{"compound": "ZrAl2Ga", "space_group": "P4/mmm", "method": "PET-OMAD-S (machine-learned potential)", "lowest ω_opt(Γ) (< 0 if imaginary) [cm-1]": 130.2}
{"compound": "fluorite-type AuAl2", "system": "ε_biax = -0.5% in the (111) plane", "method": "DFT (r2SCAN)", "lowest ω_opt(Γ) (< 0 if imaginary) [cm-1]": 231.4}